Calculated properties

We ran PBEsol ΔSCF on r2SCAN+rVV10 geometries on a surface Zr atom (bonded to 7 O, and to N of the adsorbate; 1.2 Å below the adsorbate-free surface's top heavy atom) beside the adsorbed product of the step O-H* + SiH2(NEt2)2 → O-SiH2(NEt2)* + HNEt2 on hydroxylated m-ZrO2(-111) slab with 4.5 bridge-bonded OH per nm² of surface (coverage = 0.75/nm2) (remark: its lab check passed, but had no case like this; the product may have lower forms; less sure for a transition metal in a compound) and found that its core-level Zr 3d5/2 binding-energy shift (relative to the substrate's own line) is 0.35 eV.